* orthorhombic MnAl [Imma, No. 74], no spin: PBEsol DOS near EF (about ±0.4 eV) 1.318 states/eV per atom, E − EFM (FM-initialized reference) 119.2 meV per Mn atom
* orthorhombic BaCa₂Ga₄ [Immm, No. 71]: SevenNet-0 (machine-learned potential) Voigt–Reuss–Hill shear modulus 12.81 GPa, E_VRH 34.00 GPa, Voigt-Reuss-Hill Poisson ratio ν_VRH 0.327, longitudinal sound velocity vl (polycrystalline) 3.441 km/s, speed of sound (shear waves, polycrystal) 1.746 km/s, Debye temperature from elastic constants 191.8 K
* tetragonal YSi₂: PET-OMat-S (machine-learned potential) formation energy -0.55 eV per atom
* monoclinic CaNa₂I₄ [C2/m, No. 12]: HSEsol theoretical Eg^dir 4.368 eV